M'-YTaO4 (space group P2/c), -1.2% biaxial strain in the (001) plane by DFT-PBEsol → hole effective mass mh* harmonically averaged over directions 1.808 mₑ, total energy per atom referenced to zero strain 3.426 meV per atom, mean in-plane stress σ∥ (positive = tensile) -3.551 GPa
CdSn3O4 (space group P4mm) by DFT (LDA) → hole effective mass mh* harmonically averaged over directions 0.994 mₑ
InGaN2 (space group Pmn21), +1% biaxial strain in the (001) plane by DFT-PBE (remark: doubtful: the gap is so narrow that the bands may be inverted) → hole effective mass mh* harmonically averaged over directions 0.128 mₑ
trigonal CdHgZn2S4 (space group P3m1, #156) by PBE+D3 → hole effective mass mh* harmonically averaged over directions 0.355 mₑ
tetragonal Li2PbTiO4 (space group I-4m2, #119) by DFT-PBE → hole effective mass mh* harmonically averaged over directions 0.713 mₑ
hexagonal WMoSe4 (space group P-6m2, #187), +1.6% (0001) biaxial strain by DFT (LDA) → hole effective mass mh* harmonically averaged over directions 0.787 mₑ, total energy per atom referenced to zero strain 6.841 meV per atom, mean in-plane stress σ∥ (positive = tensile) 3.651 GPa
NaBrF2 (space group R-3m) by MS2 (remark: doubtful) → hole effective mass mh* harmonically averaged over directions 2.735 mₑ
wurtzite magnesium oxide (space group P6_3mc, #186), fixed ZnO cell by DFT-PBE → hole effective mass mh* harmonically averaged over directions 1.006 mₑ
AgBiO2 (space group C2/c) by DFT-PBEsol → hole effective mass mh* harmonically averaged over directions 0.592 mₑ
rhombohedral ScGaO3 (space group R32, #155), P = 8 GPa by GLLB-SC (remark: doubtful) → hole effective mass mh* harmonically averaged over directions 1.609 mₑ
orthorhombic Sn3SiO8 (space group Cmmm, #65), P = 20 GPa by DFT (r2SCAN) → hole effective mass mh* harmonically averaged over directions 1.442 mₑ
α-beryllium chloride, +1% (100) biaxial strain by r²SCAN+D3(BJ) → hole effective mass mh* harmonically averaged over directions 2.899 mₑ, total energy per atom referenced to zero strain 0.632 meV per atom, mean in-plane stress σ∥ (positive = tensile) 0.462 GPa
Sc2Se2Te, two-dimensional structure by DFT (LDA) → hole effective mass mh* harmonically averaged over directions 0.161 mₑ, average two-dimensional elastic modulus E2D 78.31 N/m
orthorhombic Ga2AlAs3 (space group C222, #21) by PBE+D3(BJ) → hole effective mass mh* harmonically averaged over directions 0.126 mₑ, energy per atom referenced to the I-4m2 atomic arrangement 0.572 meV per atom
monoclinic Cd3Zn2S3Se2 (space group Cm, #8), uniaxial strain ∥ [001]: +2.25% by DFT-PBEsol → hole effective mass mh* harmonically averaged over directions 0.246 mₑ, total energy per atom referenced to zero strain 2.861 meV per atom, uniaxial stress σ (positive in tension) 1.868 GPa
monoclinic GaAl2PAs2 (space group Cm, #8), (001) biaxial strain, ε∥ = -2.25%, ε⊥ = 0 by AM05 → hole effective mass mh* harmonically averaged over directions 0.244 mₑ
NaScPBr (space group R3m) by DFT-PBE (remark: doubtful) → hole effective mass mh* harmonically averaged over directions 1.822 mₑ
monoclinic B2NP (space group Cm, #8) by GLLB-SC → hole effective mass mh* harmonically averaged over directions 0.412 mₑ
monoclinic Li6SbAsO8 (space group P2, #3) by DFT-PBEsol (remark: doubtful) → hole effective mass mh* harmonically averaged over directions 2.801 mₑ
orthorhombic ScYAl2O6 (space group Imm2, #44) by DFT (r2SCAN) → hole effective mass mh* harmonically averaged over directions 1.178 mₑ
tetragonal LaScAl2O6 (space group I-42m, #121) by DFT-PBE → hole effective mass mh* harmonically averaged over directions 1.065 mₑ
orthorhombic Ba3ZrTi2O9 (space group Cmm2, #35) by DFT-PBE (remark: doubtful) → hole effective mass mh* harmonically averaged over directions 1.250 mₑ
orthorhombic MgSiV2O8 (space group Amm2, #38) by DFT-PBEsol → hole effective mass mh* harmonically averaged over directions 2.515 mₑ
monoclinic Y2GaAl3N6 (space group Cm, #8) by DFT-PBEsol → hole effective mass mh* harmonically averaged over directions 1.371 mₑ